bare Ru(0001), reaction [C6H17N2Si]* + HfI4 → I* + [C6H17N2Si]HfI3* at a full inhibitor layer of bis(dimethylamino)dimethylsilane (bound by SiMe2(NMe2)2 → SiC6H17N2* + ½ H2; 1.9 per nm²), 1.57 nm² cell by r2SCAN+rVV10 (remark: an unconfirmed saddle) -> Bader partial charge on the reacting Ru atom in the transition-state structure -0.07 e, Bader partial charge on the reacting N atom in the transition-state structure -1.47 e, Bader partial charge on the reacting Hf atom in the transition-state structure 1.99 e, Bader partial charge on the reacting I atom in the transition-state structure -0.47 e
short-circuited TiC(111)/GaN(0001)/TiC(111) capacitor with a wurtzite film and C-terminated electrodes, film with 8 cation planes, rocksalt TiC coherently strained to it, no domain walls by r2SCAN+rVV10 (remark: not checked against measurements; an interface reacted; a band edge is near the Fermi level in r2SCAN+rVV10, so carriers may spill into the film) -> internal electric field along the film normal (positive along the polarization) 9.2 MV/cm
gaseous AlF2Cl⁺, doublet, cation of: chlorodifluoroaluminium by ωB97X-D3(BJ) -> Hirshfeld charge on Al 0.99 e, Hirshfeld atomic charge of each F -0.23 e, Hirshfeld charge on Cl 0.46 e, Hirshfeld spin population on the Al atom 0.02, per-atom F Hirshfeld spin population 0.01, Hirshfeld spin population on the Cl atom 0.95
gas-phase dissociation Mg(EtCp) → Mg + EtCp by ωB97M-V//ωB97X-D3(BJ) (remark: not checked against measurements) -> BDE at 0 K 1.60 eV